CoMoB (Pnma, orthorhombic), after r2SCAN structural relaxation, unit cell with b < a < c | r²SCAN with spin–orbit coupling | product ρλ of resistivity and mean free path (constant mean free path, along a) 44.1 ×10⁻¹⁶ Ω m² | product ρλ of resistivity and mean free path (constant mean free path, along b) 26.3 ×10⁻¹⁶ Ω m² | product ρλ of resistivity and mean free path (constant mean free path, along c) 43.5 ×10⁻¹⁶ Ω m² | product ρλ of resistivity and mean free path (constant mean free path, from the conductivity's mean over directions) 35.8 ×10⁻¹⁶ Ω m²
single O2 molecule in an interstitial position in amorphous 2:1 In-Ga oxide, next to a cavity, relaxed structure at charge 0: triplet O2 bound to In through one O at 2.62 Å, second O not metal-bound | r²SCAN (remark: a learned potential made the glass; not checked against measurements, and a related check on crystals missed; one site in one model) | transition level below conduction band (0/-2) 0.22 eV | transition level below conduction band (0/-1) 0.39 eV | transition level below conduction band (-1/-2) 0.06 eV
Al-doped rutile TiO2 with 2 Al replacing Ti and 1 O vacancy per 8 formula units, epitaxial (110) film at 50% of the coherent strain on MoO2, lowest in energy of the configurations tested, space group Cm, referred to ideal rutile axes, a ≤ b | LDA (remark: the same calculation in PBEsol on the r2SCAN+rVV10 structure missed its lab check) | optical permittivity along a 5.62 | optical permittivity along b 5.62 | optical permittivity along c 6.65
bare Ru(0001), RuO4 adsorbed on a full inhibitor layer of isopropanol (bound by iPrOH → C3H7O* + ½ H2; 3.8 per nm²), 1.57 nm² cell | transition-state theory on r²SCAN+rVV10 (remark: not checked against measurements; the inhibitors move aside, over an unknown barrier; with estimated vibrations) | Arrhenius activation energy of molecular desorption (250 °C) 4.63 eV | log10 of the prefactor of molecular desorption in s⁻¹ (250 °C) 17.2 | log10 of the rate constant of molecular desorption in s⁻¹ (150 °C) -38.0 | log10 of the rate constant of molecular desorption in s⁻¹ (250 °C) -27.4 | log10 of the rate constant of molecular desorption in s⁻¹ (350 °C) -20.3